Computed values

| crystal | theory | remark | result |
|---|---|---|---|
| amorphous Hf51Ti35Zr14 oxide | r2SCAN+rVV10 | a learned potential made the glass; this method failed its lab check; its conductivities tend to be low | vibrational thermal conductivity at 600 K in the Allen–Feldman model 1.08 W m-1 K-1 |
| amorphous C91H9 at 2.375 g/cm³ | r2SCAN+rVV10 | a learned potential made the glass; this method failed its lab check; its conductivities tend to be low | vibrational thermal conductivity at 600 K in the Allen–Feldman model 2.59 W m-1 K-1 |
| amorphous Ge0.5Te0.3Se0.2 | r2SCAN+rVV10 | a learned potential made the glass; this method failed its lab check; its conductivities tend to be low | vibrational thermal conductivity at 600 K in the Allen–Feldman model 0.189 W m-1 K-1 |
| amorphous Sn0.37In0.27Si0.22Ga0.14O1.795 | r2SCAN+rVV10 | a learned potential made the glass; this method failed its lab check; its conductivities tend to be low | vibrational thermal conductivity at 600 K in the Allen–Feldman model 0.784 W m-1 K-1 |
| amorphous Ge15P15Se35Te35 | r2SCAN+rVV10 | a learned potential made the glass; this method failed its lab check; its conductivities tend to be low | vibrational thermal conductivity at 100 K in the Allen–Feldman model 0.115 W m-1 K-1; vibrational thermal conductivity at 150 K in the Allen–Feldman model 0.120 W m-1 K-1; vibrational thermal conductivity at 200 K in the Allen–Feldman model 0.122 W m-1 K-1; vibrational thermal conductivity at 250 K in the Allen–Feldman model 0.123 W m-1 K-1; vibrational thermal conductivity at 400 K in the Allen–Feldman model 0.124 W m-1 K-1; vibrational thermal conductivity at 500 K in the Allen–Feldman model 0.124 W m-1 K-1 |
| amorphous Ge48Se40Te12 | r2SCAN+rVV10 | a learned potential made the glass; this method failed its lab check; its conductivities tend to be low | vibrational thermal conductivity at 600 K in the Allen–Feldman model 0.190 W m-1 K-1 |
| amorphous Si71P18Ge11 oxide | r2SCAN+rVV10 | a learned potential made the glass; this method failed its lab check; its conductivities tend to be low | vibrational thermal conductivity at 600 K in the Allen–Feldman model 0.919 W m-1 K-1 |
| a-Pb24.4Ba19.5Bi4.9O51.2 | r2SCAN+rVV10 | a learned potential made the glass; this method failed its lab check; its conductivities tend to be low | vibrational thermal conductivity at 100 K in the Allen–Feldman model 0.217 W m-1 K-1; vibrational thermal conductivity at 150 K in the Allen–Feldman model 0.265 W m-1 K-1; vibrational thermal conductivity at 200 K in the Allen–Feldman model 0.298 W m-1 K-1; vibrational thermal conductivity at 250 K in the Allen–Feldman model 0.320 W m-1 K-1; vibrational thermal conductivity at 400 K in the Allen–Feldman model 0.350 W m-1 K-1; vibrational thermal conductivity at 500 K in the Allen–Feldman model 0.359 W m-1 K-1 |
| amorphous Zn0.53Ga0.39Sn0.08O1.275 | r2SCAN+rVV10 | a learned potential made the glass; this method failed its lab check; its conductivities tend to be low | vibrational thermal conductivity at 100 K in the Allen–Feldman model 0.471 W m-1 K-1; vibrational thermal conductivity at 150 K in the Allen–Feldman model 0.612 W m-1 K-1; vibrational thermal conductivity at 200 K in the Allen–Feldman model 0.704 W m-1 K-1; vibrational thermal conductivity at 250 K in the Allen–Feldman model 0.767 W m-1 K-1; vibrational thermal conductivity at 400 K in the Allen–Feldman model 0.863 W m-1 K-1; vibrational thermal conductivity at 500 K in the Allen–Feldman model 0.892 W m-1 K-1 |
| amorphous Ti0.72Ta0.21Lu0.07O2.07 | r2SCAN+rVV10 | a learned potential made the glass; this method failed its lab check; its conductivities tend to be low | vibrational thermal conductivity at 600 K in the Allen–Feldman model 1.17 W m-1 K-1 |
| amorphous Y35Si30B27Al8 oxide | r2SCAN+rVV10 | a learned potential made the glass; this method failed its lab check; its conductivities tend to be low | vibrational thermal conductivity at 600 K in the Allen–Feldman model 0.866 W m-1 K-1 |
| amorphous Ga19Ge25Se46Te10 | r2SCAN+rVV10 | a learned potential made the glass; this method failed its lab check; its conductivities tend to be low | vibrational thermal conductivity at 600 K in the Allen–Feldman model 0.197 W m-1 K-1 |
| amorphous La61Al39 oxynitride with 5% N | r2SCAN+rVV10 | a learned potential made the glass; this method failed its lab check; its conductivities tend to be low | vibrational thermal conductivity at 100 K in the Allen–Feldman model 0.399 W m-1 K-1; vibrational thermal conductivity at 150 K in the Allen–Feldman model 0.541 W m-1 K-1; vibrational thermal conductivity at 200 K in the Allen–Feldman model 0.638 W m-1 K-1; vibrational thermal conductivity at 250 K in the Allen–Feldman model 0.704 W m-1 K-1; vibrational thermal conductivity at 400 K in the Allen–Feldman model 0.804 W m-1 K-1; vibrational thermal conductivity at 500 K in the Allen–Feldman model 0.834 W m-1 K-1 |
| amorphous Si0.61P0.25Al0.14O2.055 | r2SCAN+rVV10 | a learned potential made the glass; the cells have voids; this method failed its lab check; its conductivities tend to be low | vibrational thermal conductivity at 100 K in the Allen–Feldman model 0.425 W m-1 K-1; vibrational thermal conductivity at 150 K in the Allen–Feldman model 0.587 W m-1 K-1; vibrational thermal conductivity at 200 K in the Allen–Feldman model 0.701 W m-1 K-1; vibrational thermal conductivity at 250 K in the Allen–Feldman model 0.784 W m-1 K-1; vibrational thermal conductivity at 400 K in the Allen–Feldman model 0.934 W m-1 K-1; vibrational thermal conductivity at 500 K in the Allen–Feldman model 0.989 W m-1 K-1 |
| amorphous Ge45Se39Te16 | r2SCAN+rVV10 | a learned potential made the glass; this method failed its lab check; its conductivities tend to be low | vibrational thermal conductivity at 100 K in the Allen–Feldman model 0.156 W m-1 K-1; vibrational thermal conductivity at 150 K in the Allen–Feldman model 0.166 W m-1 K-1; vibrational thermal conductivity at 200 K in the Allen–Feldman model 0.170 W m-1 K-1; vibrational thermal conductivity at 250 K in the Allen–Feldman model 0.172 W m-1 K-1; vibrational thermal conductivity at 400 K in the Allen–Feldman model 0.174 W m-1 K-1; vibrational thermal conductivity at 500 K in the Allen–Feldman model 0.175 W m-1 K-1 |
| a-Zr23.9Al11.3O64.8 | r2SCAN+rVV10 | a learned potential made the glass; this method failed its lab check; its conductivities tend to be low | vibrational thermal conductivity at 600 K in the Allen–Feldman model 1.26 W m-1 K-1 |